Simulation summary

Q: What does r2SCAN meta-GGA give for a (100)-oriented surface of A15 Zr$_3$Au?
A: The γ$_{surf}$ is 1.87 J/m2.

Task: estimate the r2SCAN meta-GGA result for a (211)-oriented surface of Co$_5$Pt$_4$ (space group No. 139).
Answer: γ$_{surf}$ 2.11 J/m2

Q: What does r2SCAN meta-GGA give for a (110)-oriented surface of Be$_8$Cd$_8$Sn$_{16}$BiP$_{31}$ (space group No. 1)?
A: The γ$_{surf}$ is 0.78 J/m2.

Q: What does r2SCAN meta-GGA give for a (11-20)-oriented surface of Zr$_5$NiSb$_3$ (space group No. 193) (nonmagnetic calculation)?
A: The γ$_{surf}$ is 1.40 J/m2.

Q: What does r2SCAN meta-GGA give for a (041)-oriented surface of Ca$_5$Ga$_2$As$_6$ (space group No. 55)?
A: The γ$_{surf}$ is 0.73 J/m2.

Task: estimate the r2SCAN meta-GGA result for a (20-21)-oriented surface of D019 WCo$_3$ (space group No. 194).
Answer: γ$_{surf}$ 2.99 J/m2

Q: What does r2SCAN meta-GGA give for a (112)-oriented surface of Tc$_5$Si$_3$ (space group No. 140)?
A: The γ$_{surf}$ is 2.34 J/m2.

Q: What does r2SCAN meta-GGA give for a (110)-oriented surface of TiGeO$_4$ (space group No. 113)?
A: The γ$_{surf}$ is 0.75 J/m2.

Q: What does r2SCAN meta-GGA give for a (110)-oriented surface of Pt$_{12}$Si$_5$ (space group No. 87)?
A: The γ$_{surf}$ is 1.28 J/m2.

Q: What does r2SCAN meta-GGA give for a (20-21)-oriented surface of Nb$_2$CP MAX phase?
A: The γ$_{surf}$ is 2.06 J/m2.

Q: What does r2SCAN meta-GGA give for a (310)-oriented surface of Mg$_4$As$_2$S (space group No. 122) (remark: perhaps lowered by a distortion)?
A: The γ$_{surf}$ is 0.64 J/m2.

Q: What does r2SCAN meta-GGA give for a (101)-oriented surface of Lu$_{12}$Sb$_3$AsO$_{28}$ (space group No. 12)?
A: The γ$_{surf}$ is 1.15 J/m2.

Task: estimate the r2SCAN meta-GGA result for a (111)-oriented surface of chalcopyrite BeGeP$_2$ (remark: may be polar).
Answer: γ$_{surf}$ 1.29 J/m2

Task: estimate the r2SCAN+rVV10 result for a (101)-oriented surface of In$_2$SiSe (space group No. 122).
Answer: γ$_{surf}$ 0.78 J/m2

Task: estimate the r2SCAN+rVV10 result for a (110)-oriented surface of half-Heusler LuPdBi.
Answer: γ$_{surf}$ 1.34 J/m2

Q: What does r2SCAN meta-GGA give for the (110) surface of YNiGe2 (space group Cmcm) (no spin)?
A: The γ$_{surf}$ is 1.18 J/m2.